Compound & Space group & System & Method & Remark & Surface energy γ [J m⁻²] \\
\hline
Sr$_2$LaTaAs$_4$ (100) & C2/m, no. 12 & film thickness 7.1 Å & r²SCAN & doubtful: it includes the strain energy of another functional's geometry & 1.3 \\
rutile stannic oxide (001) & P4$_2$/mnm, no. 136 & film thickness 8.0 Å & GGA-PBEsol & - & 2.1 \\
CoNiCu & I4mm & (110) surface, 7.0 Å film & EAM (force field) & - & 1.8 \\
α-magnesium hydride (001) & P4$_2$/mnm, no. 136 & film thickness 12.0 Å & GGA-PBE & - & 0.7 \\
aluminium tantalate (AlTaO$_4$) & I4$_1$md, no. 109 & (110) facet, film thickness 9.2 Å & MACE-MPA-0 (machine-learned potential) & - & 1.1 \\
TiMoP$_2$ (010) & Imm2, no. 44 & film thickness 4.9 Å & SevenNet-l3i5 (machine-learned potential) & - & 2.1 \\
WGeSi (110) & I4mm, no. 107 & film thickness 7.0 Å & GGA-PBE & - & 1.9 \\
ordered Sc$_{0.5}$Al$_{0.5}$N (010) & Cm, no. 8 & film thickness 15.2 Å & GGA-PBE & - & 1.6 \\
corundum V2O3 & R-3c & (0001) surface, 4.7 Å film & GGA-PBEsol & - & 1.8 \\
layered hexagonal aluminum nitride (11-20) & P6$_3$/mmc, no. 194 & film thickness 13.2 Å & RPBE & doubtful: it includes the strain energy of another functional's geometry & 1.7 \\
AuIn4 & C2/m & (100) surface, 12.1 Å film & GGA-PBEsol & - & 0.5 \\
rutile magnesium fluoride (100) & - & film thickness 4.6 Å & GGA-PBEsol & - & 0.8 \\
ZrGe & P63/mmc & (10-10) surface, 6.6 Å film & GGA-PBEsol & doubtful: it includes the strain energy of another functional's geometry & 1.3 \\
ordered Hg$_{0.8}$Zn$_{0.2}$Te (100) & Imm2, no. 44 & film thickness 4.5 Å & LDA & - & 0.3 \\
GeSi$_2$N$_4$ (010) & P2$_1$/m, no. 11 & film thickness 5.9 Å & PET-MAD-S 1.6+D3(BJ) (machine-learned potential) & - & 2.9 \\
ordered Ta$_{0.5}$Nb$_{0.5}$C (110) & P4/mmm, no. 123 & film thickness 6.7 Å & MACE-MPA-0 (machine-learned potential) & - & 1.8 \\